Crystal, Symmetry, System, Theory, Remark, Result
K3Ni2F7, I4/mmm, -, PBEsol+DMFT, not the ground state, highest long-lived on-site d-electron moment in the paramagnetic (PM) phase 1.929 μ_B; maximum equal-time d-shell moment 1.946 μ_B
D019 WCo3, P63/mmc, "Ag_W defect, 1/6 substitution", PBEsol+DMFT, -, highest long-lived on-site d-electron moment in the paramagnetic (PM) phase 0.398 μ_B; maximum equal-time d-shell moment 1.504 μ_B
V2Pt9Au, P4/mmm, "neutral Au_V defect, simulation box of 24 atoms", PBEsol+DMFT, -, highest long-lived on-site d-electron moment in the paramagnetic (PM) phase 0.589 μ_B; maximum equal-time d-shell moment 1.944 μ_B
Sr3NiAl3Ge2, P-62m, "Sn_Al defect, dopant: Sn, 16.7%", PBEsol+DMFT, -, highest long-lived on-site d-electron moment in the paramagnetic (PM) phase 0.050 μ_B; maximum equal-time d-shell moment 0.976 μ_B
CaMn3V4O12, Im-3, -, PBEsol+DMFT, -, highest long-lived on-site d-electron moment in the paramagnetic (PM) phase 3.958 μ_B; maximum equal-time d-shell moment 4.027 μ_B
Ti6Al2C, Fm-3m, "(111) slab, 14.1 Å slab", PBEsol+DMFT, -, highest long-lived on-site d-electron moment in the paramagnetic (PM) phase 0.334 μ_B; maximum equal-time d-shell moment 1.644 μ_B
WNi2, -, "(110)-oriented film, approximately 11 Å thick, {111} in cubic notation, with palladium replacing the outermost nickel", PBEsol+DMFT, -, highest long-lived on-site d-electron moment in the paramagnetic (PM) phase 0.038 μ_B; maximum equal-time d-shell moment 1.047 μ_B; quasiparticle mass enhancement factor m*/m_b 1.106
VCo2Ni, R-3m, "(0001) surface, 6.0 Å film", PBEsol+DMFT, -, highest long-lived on-site d-electron moment in the paramagnetic (PM) phase 0.499 μ_B; maximum equal-time d-shell moment 2.041 μ_B; quasiparticle mass enhancement factor m*/m_b 1.796
IrCo2Ni2Al5, P4mm, "(110) slab, 6.1 Å slab", PBEsol+DMFT, -, highest long-lived on-site d-electron moment in the paramagnetic (PM) phase 0.323 μ_B; maximum equal-time d-shell moment 1.406 μ_B; quasiparticle mass enhancement factor m*/m_b 1.373
InGaS3, P61, "Ru_Ga defect, 1/6 substitution", PBEsol+DMFT, -, highest long-lived on-site d-electron moment in the paramagnetic (PM) phase 0.384 μ_B; maximum equal-time d-shell moment 1.402 μ_B
HfFePtAl, F-43m, "In_Al defect, 1/8 substitution", PBEsol+DMFT, -, highest long-lived on-site d-electron moment in the paramagnetic (PM) phase 1.357 μ_B; maximum equal-time d-shell moment 1.996 μ_B
Mo3Al2C, P4132, "Cr substituting for Mo, 1 in 12", PBEsol+DMFT, -, highest long-lived on-site d-electron moment in the paramagnetic (PM) phase 1.354 μ_B; maximum equal-time d-shell moment 2.342 μ_B
Ti3Cr2C2N3, R-3m, -, PBEsol+DMFT, -, highest long-lived on-site d-electron moment in the paramagnetic (PM) phase 1.986 μ_B; maximum equal-time d-shell moment 2.575 μ_B
BaPd2Au4, I4/mmm, "neutral Ba vacancy, 28-atom cell", PBEsol+DMFT, -, highest long-lived on-site d-electron moment in the paramagnetic (PM) phase 0.022 μ_B; maximum equal-time d-shell moment 0.618 μ_B
ZnCrPO5, P-1, -, PBEsol+DMFT, -, highest long-lived on-site d-electron moment in the paramagnetic (PM) phase 2.916 μ_B; maximum equal-time d-shell moment 3.047 μ_B
MnSn4TeSe4, I4/m, -, PBEsol+DMFT, -, highest long-lived on-site d-electron moment in the paramagnetic (PM) phase 4.812 μ_B; maximum equal-time d-shell moment 4.832 μ_B